Simulation summary

Crystal & Space group & Functional & Remark & Result \\
\hline
rhombohedral ZrWTi₂C₄ & R3̄m & WC & - & density of states within about 0.2 eV of the Fermi level 0.279 states/eV per atom \\
tetragonal GeSnSeTe & P4/mmm & PET-MAD-S 1.6 (machine-learned potential) & without LO-TO splitting & highest zone-center phonon 106 cm⁻¹ \\
monoclinic In₃GaAl₂N₆ & Cm & PBE+D3 & - & electron effective mass 0.13 electron masses \\
trigonal Cd₄SSeTe₂ & P3m1 & hybrid DFT (HSE06) & - & calculated smallest direct gap 1.048 eV \\